aqueous species Pt(C2H3N3)(OH)(H2O)2⁺, square planar, singlet, ligand bound by 1 ring N, protonated at ring N; ligand, in any protonation state: 1,2,4-triazole by ωB97M-V/SMD//B3LYP-D4 with no outer waters => Pt partial atomic charge (IAO) 0.86 e, intrinsic atomic orbital charge on the 1,2,4-triazole ligand 0.31 e, mean q_IAO per H₂O ligand 0.20 e, IAO charge on the hydroxide ligand -0.57 e, IAO charge on the most positive H 0.449 e